Computed values

Interstitial Ag in baddeleyite-type HfO2 (charge +2, spin 1/2, about Ci symmetry, nucleus: Hf with 7 O at 2.02 to 2.31 Å, 3.31 Å from the atom with the most spin, mean of 2 alike) was studied in DD-PBE0 on HSE06 geometries (remark: hardly checked against measurements for such a metal; the isotropic part lacks core polarization), where its isotropic ¹⁷⁷Hf hyperfine coupling a equals -3.78 MHz and its axial ¹⁷⁷Hf hyperfine coupling b (A∥ = a + 2b) equals -0.13 MHz.

La on the Hf site complexed with interstitial H in ordered Hf0.5Zr0.5O2 [Pc, monoclinic] (polar orthorhombic phase, Hf and Zr in alternate (001) planes, charge -1, spin 1/2, about C1 symmetry, nucleus: Hf with 7 O at 2.07 to 2.20 Å, 3.39 Å from the atom with the most spin) was studied in DFT-HSE06 (remark: hardly checked against measurements for such a metal; this charge is never the stable one; the isotropic part lacks core polarization), where its isotropic ¹⁷⁷Hf hyperfine coupling a equals -5.56 MHz and its axial ¹⁷⁷Hf hyperfine coupling b (A∥ = a + 2b) equals 1.63 MHz.